DFT results

Crystal  Symmetry  Case  Theory  Computed largest Eg near the Fermi energy [eV]  Computed energy of the lowest unoccupied state relative to the highest occupied state [eV]
BaSrSe₂O₆  No. 148  substitutional S impurity at the Se site (S_Se), 1 in 8  HSEsol  5.484  5.484
CsGaBr4  Pnma  -  DD-RSH-CAM  6.666  6.666
Cd₂Hg₃STe₄  No. 8  neutral Cd-site vacancy (V_Cd) (next to 3 S and 1 Te), 30-atom cell  HSE  0.650  0.000
MgZn₇SSe₇  No. 8  neutral Se-site vacancy (V_Se) (site 5 of 5), 32-atom cell  r2SCAN50  4.859  4.859